Calculated properties

B3 MgSe was studied in MACE-MPA-0 (machine-learned potential), where its heat of formation equals -1.26 eV atom⁻¹. When MgSe (phase not stated) is measured, the formation enthalpy is -65.2 kcal/mol (298 K). TaMoCAs [P3m1] was studied in SevenNet-l3i5 (machine-learned potential), where its heat of formation equals -0.18 eV atom⁻¹.